First-principles data

When monoclinic Cu5InF8 (No. 12) is calculated with HSE06 hybrid DFT, the mean Cu-site bond distance (CN = 6) is 2.499 Å.
When Cu4CdSnS6 (P2/m) is calculated with GGA-PBEsol, the mean Cu-site bond distance (CN = 6) is 2.506 Å.
We ran r2SCAN meta-GGA on monoclinic CuOF (No. 12) and found that its mean Cu-site bond distance (CN = 6) is 2.199 Å.
When monoclinic Cu2P2O7 (No. 14) is calculated with r2SCAN meta-GGA, the mean Cu-site bond distance (CN = 6) is 2.147 Å.
When monoclinic Cu2Nb2O7 (No. 12) is calculated with HSE06 hybrid DFT, the mean Cu-site bond distance (CN = 6) is 2.206 Å.
We ran r2SCAN meta-GGA on monoclinic Nb4Co3Ni3Cu2 (No. 6) and found that its mean Cu-site bond distance (CN = 6) is 2.379 Å.
We ran GGA-PBEsol on monoclinic Cu2MnF6 (No. 12) and found that its mean Cu-site bond distance (CN = 6) is 2.089 Å.
We ran r2SCAN meta-GGA on monoclinic Cu2Cr2O7 (No. 12) and found that its mean Cu-site bond distance (CN = 6) is 2.207 Å.
When Mg2Cu3ZnS6 (P2/m) is calculated with r2SCAN meta-GGA, the mean Cu-site bond distance (CN = 6) is 2.528 Å.